With SevenNet-0 (machine-learned potential), we obtain for zirconium titanium niobium nitride (ZrTiNbN3) [No. 44] a modulus of rigidity (Hill average) of 92.51 GPa and a polycrystalline Young's modulus (Hill) of 250.2 GPa.